At the DFT (PBEsol) level, Y15Ag16SbSe32 in P1 shows a magnetic moment of 0.0 μB per atom. At the HSE06 hybrid DFT level, Sr24MgIr7O48 in P-1 (remark: the magnetic order is undecided) shows a magnetic moment of 0.1 μB per atom. At the r2SCAN meta-GGA level, BaIrO5 in P-1 shows a magnetic moment of 0.0 μB per atom. At the r2SCAN meta-GGA level, GaAl3O6 in R-3 shows a magnetic moment of 0.0 μB per atom. At the r2SCAN meta-GGA level, VFe14Ga in Cmmm shows a magnetic moment of 2.1 μB per atom. At the r2SCAN meta-GGA level, Sc5HfC4 in C2/m shows a magnetic moment of 0.1 μB per atom. According to r²SCAN+rVV10, Ca3Zr2O7 in Cmc21 has a magnetic moment of 0.0 μB per atom. According to r2SCAN meta-GGA, Cs3Mo2N5 in I4_1 has a magnetic moment of 0.0 μB per atom. According to r²SCAN+rVV10, Cs2PdS8 in I41/acd has a magnetic moment of 0.0 μB per atom. At the r²SCAN+rVV10 level, BaZr(PO4)2 in P-3m1 shows a magnetic moment of 0.0 μB per atom. According to r2SCAN meta-GGA, Ni2Ru in C2/m has a magnetic moment of 0.4 μB per atom. At the r2SCAN meta-GGA level, antiperovskite Sc3InN shows a magnetic moment of 0.0 μB per atom.